Computed values

crystal	space group	system	method	result
CaSbO3	Pm-3m	using the SrSbO3 cell parameters	DFT (LDA)	density of states within about 0.2 eV of the Fermi energy 0.145 states/eV per atom
RuCoGeSi	Pmn21	-	DFT-PBEsol	density of states within about 0.2 eV of the Fermi energy 0.605 states/eV per atom; spin polarisation in the vicinity of the Fermi level -15.55 %; maximum atom-resolved spin moment 0.469 μ_B
orthorhombic calcium hydride	-	applied [001]–[100] shear of +4.5%	LDA (VWN)	calculated minimum direct energy gap 3.409 eV
HfMoS3Te	P3m1	-	DFT (LDA)	formation enthalpy -0.98 eV per atom